Calculated properties

* clean Ru(0001) surface, reaction [C5H7O2]* + Ru(cymene)(chd) → [C5H7O2]Ru(cymene)* + chd (Ru(cymene)(chd) = (1,3-cyclohexadiene)(p-cymene)ruthenium) at a full inhibitor layer of acetylacetone (enol) (bound by Hacac → C5H7O2* + ½ H2; 2.5 per nm²), 1.57 nm² supercell, gas pressure 10 Pa: transition-state theory on rev-vdW-DF2//r2SCAN+rVV10 (remark: not checked against measurements; from a constrained structure, not a true saddle; other bonds change too; the products lie above the transition state; with estimated vibrations) log10(r_net / s⁻¹) per site at 150 °C, competing reactions neglected -26.9, log10(r_net / s⁻¹) per site at 250 °C, competing reactions neglected -21.8, log10(r_net / s⁻¹) per site at 350 °C, competing reactions neglected -18.3
* clean strained Si(001)-(2×1), ε_∥ = +3.0%, reaction SiH3CH3(g) → SiH2CH3* + H* (dissociative adsorption) at the two atoms of one dimer (bare Si and bare Si), lateral cell area of 2.51 nm²: transition-state theory on RPBE//r2SCAN+rVV10 (remark: r2SCAN+rVV10 missed its lab check on barriers) log10 of the reaction rate per free site in s⁻¹ from the gas at 1 Torr and 400 °C 0.0, log10 of the reaction rate per free site in s⁻¹ from the gas at 1 Torr and 600 °C 0.4, log10 of the reaction rate per free site in s⁻¹ from the gas at 1 Torr and 800 °C 0.8, log10 of the reaction rate per free site in s⁻¹ from the gas at 1 Torr and 1000 °C 1.0